Q: What does revPBE give for TiSnSe4 [Imma]?
A: The D(E) averaged from about 0.4 eV below to about 0.4 eV above E_F is 0.344 states/eV per atom.

Task: estimate the DFT-PBEsol result for HfWN2 [P-6] (+1.5% biaxial strain in the (0001) plane).
Answer: D(E) averaged from about 0.4 eV below to about 0.4 eV above E_F 0.162 states/eV per atom, strain energy E_s 10.01 meV atom⁻¹ and average in-plane stress (tensile positive) 9.325 GPa